Calculated properties

[r2SCAN+rVV10] α-B₆O (0001) deposited on trigonal SrMg₂Sb₂ (0001): work of separation = 1.46 J/m², shortest distance across = 2.21 Å, interface dipole = 1.46 eV
[r2SCAN+rVV10] Pn-3m SiC2N4(100) on Fm-3m MgO(100): work of separation = 1.27 J/m², shortest distance across = 1.67 Å, interface dipole = 3.45 eV
[r2SCAN+rVV10] P63/mmc Ru(10-10) on Pbcn MgTe2O5(010) (remark: this method failed a lab check: work of separation): work of separation = 1.52 J/m²
[r2SCAN+rVV10] matlockite-structured lanthanum oxychloride (001) with a ruthenium aluminide (110) overlayer (remark: this method failed a lab check: a work of adhesion's change between two substrates): work of separation = 0.560 J/m², work of adhesion (at most twice the metal's surface energy) = 0.562 J/m², contact angle = 142 degrees
[r2SCAN+rVV10] tetragonal barium titanate (110) deposited on cubic rubidium germanium iodide (110): work of separation = 0.346 J/m², shortest distance across = 2.92 Å, interface dipole = -0.0225 eV
[r2SCAN+rVV10] orthorhombic red lead (100) deposited on tetragonal tin dioxide (110): work of separation = 0.741 J/m², shortest distance across = 2.09 Å, interface dipole = -0.678 eV
[r2SCAN+rVV10] L12 trinickel silicide (100) deposited on cubic tantalum nitride (100): work of separation = 3.55 J/m², shortest distance across = 2.08 Å, contact potential = 1.87 eV
[r2SCAN+rVV10] P-3m1 Ni2In3(01-11) on Imma Zn2SnO4(100) [spinel (110)] (remark: this method failed a lab check: work of separation): work of separation = 1.40 J/m²
[r2SCAN+rVV10] rhombohedral RbYS₂ (10-14) deposited on orthorhombic CsS (011): work of separation = 0.312 J/m², shortest distance across = 3.24 Å, interface dipole = 0.913 eV
[r2SCAN+rVV10] Pm-3m BaZrO3(100) on I-42d CdSnAs2(110), fit 4: work of separation = 0.609 J/m², shortest distance across = 2.05 Å, interface dipole = -0.187 eV
[r2SCAN+rVV10] fluorite-structured ceria (111) with a platinum (111) overlayer (remark: this method failed a lab check: a work of adhesion's change between two substrates): work of separation = 1.42 J/m², work of adhesion (at most twice the metal's surface energy) = 1.42 J/m², contact angle = 109 degrees
[r2SCAN+rVV10] hexagonal PtSb (10-10) deposited on trigonal titanium ditelluride (0001): work of separation = 0.391 J/m², shortest distance across = 3.25 Å, contact potential = -0.388 eV